Simulation summary

| Compound | Symmetry | System | Theory | Remark | Isotropic ²⁷Al hyperfine coupling a [MHz] | Axial ²⁷Al hyperfine coupling b (A∥ = a + 2b) [MHz] |
|---|---|---|---|---|---|---|
| aluminium nitride | - | Si–Hf complex (SiAl–HfAl), charge -1, spin 1/2, about Cs symmetry, nucleus: Al with 4 N at 1.86 to 1.89 Å, 3.36 Å from the atom with the most spin, mean of 2 alike | r2SCAN on HSE06 geometries | the isotropic part lacks core polarization | 26.4 | 1.47 |
| alpha-Al2O3 | R-3c | La on Al's site next to Zr on Al's site, charge 0, spin 1/2, about C3 symmetry, nucleus: Al with 6 O at 1.83 to 2.00 Å, 2.89 Å from the atom with the most spin, mean of 3 alike | HSE06 | the isotropic part lacks core polarization | 4.37 | 0.48 |
| α-quartz silicon(IV) oxide | No. 154 | Li–Al complex (Li_{i}–Al_{Si}), charge -1, spin 1/2, about C1 symmetry, nucleus: Al with 4 O at 1.70 to 1.76 Å and 1 Li at 2.56 Å, part of the defect, 5.06 Å from the atom with the most spin | r2SCAN on HSE06 geometries | this charge is never the stable one; the isotropic part lacks core polarization | 0.34 | 0.17 |
| rutile germanium(IV) oxide | - | Si–Al complex (SiGe–AlGe), charge 0, spin 1/2, about Cs symmetry, nucleus: Al with 6 O at 1.84 to 2.01 Å, part of the defect, 2.01 Å from the atom with the most spin | r2SCAN on HSE06 geometries | the isotropic part lacks core polarization | -11.7 | 0.47 |
| hexagonal boron nitride | - | N–Al complex (NB–AlB), at the measured lattice, charge +1, spin 1/2, about C1 symmetry, nucleus: Al with 4 N at 1.74 to 2.04 Å, part of the defect, 2.75 Å from the atom with the most spin | r2SCAN on HSE06 geometries | the isotropic part lacks core polarization | 12.0 | 1.78 |